DFT results

Q: What does BLYP give for HfTi₂VO₈ [Pm, #6] (uniaxial ε_[100] = +2.4%, ε_⊥ = 0)?
A: The net magnetization is 0.08 μ_B/atom.

Task: estimate the MACE-MPA-0 (machine-learned potential) result for SnSi₃CGe₃ [Cm, #8] (remark: without LO-TO splitting).
Answer: highest-frequency Γ mode without LO–TO splitting 526 1/cm

Q: What does r²SCAN give for Ge2SiN4 [Pm]?
A: The computed E_g (direct) is 3.439 eV.

Q: What does PBE give for TiTaNbCo₉ [P4mm, #99] ((100)-plane biaxial strain: -1.6%)?
A: The lattice parameter c is 10.65 Å, the mass per unit volume is 10.17 g cm⁻³, the average distance from each atom to its closest neighbor is 2.503 Å, the distance from tantalum to the closest atom in its first coordination shell is 2.522 Å, the maximum first-shell Ta–neighbour separation r_max is 2.577 Å and the strain along the (100) plane normal is 1.576 %.